Computed values

Ge(100)-(2×1):H with one H per dimer atom, etch step (*Ge)2(*GeH)Ge(OH) + H2O(g) + H2O(g) → (*Ge)(*GeH)Ge(OH)2 + *GeH + H2O(g) (H2O breaking the Ge-Ge back bond, with a second H2O as the proton's relay), 1.28 nm² surface cell by r²SCAN+rVV10 (remark: its k-points omit Γ, so the gap may be too wide) -> slab LUMO energy vs. vacuum after reaction, with any gas-phase product removed -3.65 eV
a-SiO₂ at a surface coverage of 4.1 OH/nm², reaction O-H* + O-Ta(OEt)4* → (O)2Ta(OEt)3* + EtOH (later ligand exchange; following O-H* + Ta(OEt)5 → O-Ta(OEt)4* + EtOH; the grafted Ta is bonded to one O and one OH of the surface), 1.45 nm² supercell by HSE06-D3(BJ)//r²SCAN+rVV10 (remark: one patch of a glass that a learned potential made) -> E_LUMO of the reacted slab vs. vacuum (any gas-phase product removed) -1.26 eV